{"compound": "amorphous multicomponent oxide with In, Ga and Zn cations in a mole ratio of 3:2:1", "system": "Ga atom (bonded to 4 O at 1.82 to 1.89 Å), quenched, defect-free, sample ID 8", "method": "LAK on r2SCAN geometries", "remark": "such values missed their lab check; a learned potential made the glass", "⁷¹Ga quadrupolar coupling constant C_Q [MHz]": 10.6}
{"compound": "amorphous Ga-Zn oxide (Ga:Zn = 5:1)", "system": "Ga atom (bonded to 4 O; 2.78 Å from the defect) at an O vacancy (charge +2; the missing O was bonded to 3 Ga; nearest metals Ga at 1.9 Å, Ga at 2.8 Å, Ga at 2.9 Å, Ga at 3.1 Å and Ga at 3.6 Å)", "method": "r2SCAN meta-GGA", "remark": "such values missed their lab check; a learned potential made the glass; includes a lasting rearrangement of the glass", "⁷¹Ga quadrupolar coupling constant C_Q [MHz]": 26.4, "η_Q": 0.32}
{"compound": "amorphous InGaZnO4 of low density (5.24 g/cm³)", "system": "Ga atom (with a share of the trapped electrons; neighbours O at 1.86, 1.93 and 1.93 Å; nearest metal Ga at 2.55 Å; 1.32 Å from the defect) at an O vacancy (charge 0; the missing O was bonded to 2 Ga and 1 Zn; nearest metals Ga at 1.3 Å, Ga at 1.5 Å, Zn at 3.1 Å, Ga at 3.9 Å and In at 3.9 Å)", "method": "r2SCAN meta-GGA", "remark": "such values missed their lab check; a learned potential made the glass", "⁷¹Ga quadrupolar coupling constant C_Q [MHz]": -14.1, "η_Q": 0.59}
{"compound": "amorphous Ga-Zn-O with Ga:Zn = 1:2", "system": "Ga atom (bonded to 4 O; 3.25 Å from the defect) at an O vacancy holding one H (charge +1; as H on metal; the missing O was bonded to 1 Ga and 3 Zn; nearest metals Zn at 1.7 Å, Zn at 2.3 Å, Zn at 2.5 Å, Zn at 2.6 Å and Ga at 3.3 Å)", "method": "HSE06 on r2SCAN geometries", "remark": "such values missed their lab check; a learned potential made the glass; includes a lasting rearrangement of the glass", "⁷¹Ga quadrupolar coupling constant C_Q [MHz]": -22.8}
{"compound": "amorphous multicomponent oxide with In, Ga and Zn cations in a mole ratio of 2:3:1", "system": "Ga atom (with a share of the trapped electrons; neighbours O at 1.85, 1.90 and 1.93 Å; nearest metal Ga at 2.44 Å; 1.69 Å from the defect) at an O vacancy (charge 0; the missing O was bonded to 1 In and 2 Ga; nearest metals Ga at 1.7 Å, Ga at 1.8 Å, In at 2.6 Å, In at 3.2 Å and Zn at 3.5 Å)", "method": "LAK on r2SCAN geometries", "remark": "such values missed their lab check; a learned potential made the glass", "⁷¹Ga quadrupolar coupling constant C_Q [MHz]": -14.5, "η_Q": 0.77}
{"compound": "amorphous In-Ga-O with In:Ga = 2:1", "system": "Ga atom (bonded to 5 O; 2.99 Å from the defect) at interstitial H (charge +1; as a hydroxyl; nearest metals In at 2.6 Å, In at 2.6 Å, In at 2.8 Å, Ga at 2.8 Å and Ga at 3.0 Å)", "method": "HSE06 on r2SCAN geometries", "remark": "such values missed their lab check; a learned potential made the glass", "⁷¹Ga quadrupolar coupling constant C_Q [MHz]": 20.2}
{"compound": "amorphous In-Ga-O with In:Ga = 1:2", "system": "Ga atom (bonded to 4 O at 1.83 to 1.85 Å), quenched, defect-free, sample ID 7", "method": "LAK on r2SCAN geometries", "remark": "such values missed their lab check; a learned potential made the glass; the sign means little, as η is near 1", "⁷¹Ga quadrupolar coupling constant C_Q [MHz]": -13.6}
{"compound": "amorphous Ga-Zn oxide (Ga:Zn = 2:1)", "system": "Ga atom (bonded to 4 O; 2.34 Å from the defect) at an O vacancy (charge +2; the missing O was bonded to 2 Ga and 2 Zn; nearest metals Ga at 2.1 Å, Ga at 2.3 Å, Zn at 2.4 Å, Zn at 2.7 Å and Ga at 3.6 Å)", "method": "r2SCAN meta-GGA", "remark": "such values missed their lab check; a learned potential made the glass", "⁷¹Ga quadrupolar coupling constant C_Q [MHz]": -38.7, "η_Q": 0.74}
{"compound": "amorphous In-Ga oxide (In:Ga = 1:5)", "system": "Ga atom (bonded to 4 O; 4.00 Å from the defect) at an O vacancy with one H 4.1 Å away (charge +1; as H on metal; the missing O was bonded to 3 Ga; the metals nearest to the vacant site are Ga at 2.2 Å, Ga at 2.6 Å, Ga at 2.9 Å, Ga at 3.1 Å and Ga at 3.1 Å)", "method": "HSE06 on r2SCAN geometries", "remark": "such values missed their lab check; a learned potential made the glass", "⁷¹Ga quadrupolar coupling constant C_Q [MHz]": 12.7}
{"compound": "amorphous multicomponent oxide with In, Ga and Zn cations in a mole ratio of 2:1:1", "system": "Ga atom (neighbours O at 1.82, 1.82 and 1.94 Å; H at 1.63 Å; nearest metal In at 3.10 Å; 1.63 Å from the defect) at an O vacancy holding one H (charge +1; as H on metal; the missing O was bonded to 1 In and 2 Ga; nearest metals Ga at 1.7 Å, Ga at 2.2 Å, In at 2.3 Å, In at 3.0 Å and Zn at 3.4 Å)", "method": "HSE06 on r2SCAN geometries", "remark": "such values missed their lab check; a learned potential made the glass; the sign means little, as η is near 1", "⁷¹Ga quadrupolar coupling constant C_Q [MHz]": -21.3, "η_Q": 0.90}
{"compound": "amorphous Ga-Zn-O with Ga:Zn = 1:5", "system": "Ga atom (bonded to 4 O at 1.81 to 1.91 Å), quenched, defect-free, sample ID 3", "method": "r2SCAN with semicore states", "remark": "such values missed their lab check; a learned potential made the glass", "⁷¹Ga quadrupolar coupling constant C_Q [MHz]": 24.3}
{"compound": "amorphous multicomponent oxide with In, Ga and Zn cations in a mole ratio of 1:3:6", "system": "Ga atom (bonded to 4 O; 2.93 Å from the defect) at an O vacancy holding one H (charge +1; as H on metal; the missing O was bonded to 1 Ga and 3 Zn; nearest metals Zn at 1.8 Å, Zn at 1.8 Å, Zn at 2.7 Å, Zn at 2.9 Å and Ga at 2.9 Å)", "method": "LAK on r2SCAN geometries", "remark": "such values missed their lab check; a learned potential made the glass; includes a lasting rearrangement of the glass", "⁷¹Ga quadrupolar coupling constant C_Q [MHz]": -16.0}